DFT results

Within r2SCAN meta-GGA, Co<sub>12</sub>Ge<sub>7</sub>Sc<sub>2</sub> (P-6) is found to have a density of 7.94 g/cm³, an energy above competing phases of 70 meV/atom, a cohesive energy of 4.56 eV/atom and a states at Fermi level of 0.59 per eV per atom.